Calculated properties

1. monoclinic KNiO2 (space group C2/m, No. 12): r²SCAN (remark: the magnetic order is undecided) energy change from FM to the most stable non-FM ordering 0.0 meV per magnetic atom
2. monoclinic LiMgMn3Si8B48 (space group Pm, No. 6): r²SCAN energy change from FM to the most stable non-FM ordering 6 meV per magnetic atom
3. UReO6 (space group P21/m): r²SCAN+rVV10 energy change from FM to the most stable non-FM ordering -16 meV per magnetic atom
4. triclinic Li2Mn2GaTe5 (space group P1, No. 1): r²SCAN energy change from FM to the most stable non-FM ordering 32 meV per magnetic atom
5. monoclinic CoZn (space group P21/m, No. 11): r²SCAN energy change from FM to the most stable non-FM ordering -38 meV per magnetic atom
6. triclinic Na3Ru3Mo5O24 (space group P1, No. 1): r²SCAN+U energy change from FM to the most stable non-FM ordering -132 meV per magnetic atom
7. Cr2InC (space group P63/mmc): r²SCAN energy change from FM to the most stable non-FM ordering -147 meV per magnetic atom
8. tetragonal Ti15CrAl16 (space group P4/mmm, No. 123): r²SCAN energy change from FM to the most stable non-FM ordering 86 meV per magnetic atom
9. Co7Ge (space group Im-3m): r²SCAN energy change from FM to the most stable non-FM ordering 123 meV per magnetic atom
10. tetragonal KU2O6 (space group P4mm, No. 99): r²SCAN+U energy change from FM to the most stable non-FM ordering -12 meV per magnetic atom
11. FeRuO4 (space group P21/c): r²SCAN energy change from FM to the most stable non-FM ordering -36 meV per magnetic atom
12. orthorhombic La2Co4Cu5Ag (space group Pmmm, No. 47): r²SCAN energy change from FM to the most stable non-FM ordering -44 meV per magnetic atom